Calculated properties

Task: estimate the PBEsol result for ordered ZnSnSi0.5Ge0.5O5 in C2, #5.
Answer: E_mix (ref. ZnSnGeO5 and ZnSnSiO5, both C2/c) 3.193 meV per atom